harmonic transition-state theory on r2SCAN+rVV10//rev-vdW-DF2 predicts that the bond-breaking step SiH4* → SiH3* + H* on chlorine-precovered rhodium (211), 5.6 Cl nm⁻² (slab cell with a surface area of 1.07 nm²) (remark: the same calculation in rev-vdW-DF2 missed its lab check on clean surfaces' barriers; an adsorbed state may be short-lived; no saddle, as the path falls straight to the products; the slab's lower magnetic state isn't used) has a log10 of the site-normalized backward rate constant in s⁻¹ at unit coverages, 300 °C of -11.4.
harmonic transition-state theory on r2SCAN+rVV10//rev-vdW-DF2 gives the elementary step CO* → C* + O* on a NiSi(111) slab exposing both Ni and Si and precovered with 8.6 CO/nm² (slab cell with a surface area of 1.16 nm²) (remark: the same calculation in rev-vdW-DF2 missed its lab check on clean surfaces' barriers; the surface itself rearranges; the layer rearranges into a higher form than its reference, and a lower one may exist; the barrier may be far too high, as the path may not begin at the reactant's lowest pose) a log10 of the site-normalized backward rate constant in s⁻¹ at unit coverages, 300 °C of -12.5.